First-principles data

amorphous La2Si2O7, reaction La-O + HBr → La-Br + H-O of one molecule with one La-O bond, at one 2.41 Å bond picked for a low transition state, with the attacked La bonded to 7 O, and the leaving O to 1 Si and 2 La at angles of 97° and 121° to the bond, in the product
functional: r²SCAN+rVV10
remark: a learned potential made the glass; other bonds change too; the molecule falls apart with no barrier; the attacked bond doesn't fully break
Bader charge on La at the site of attack: 2.22 e
partial charge (Bader) on the leaving O: -1.48 e
Bader charge on the Br atom of the molecule: -0.70 e
Bader charge of the transferred hydrogen: 0.62 e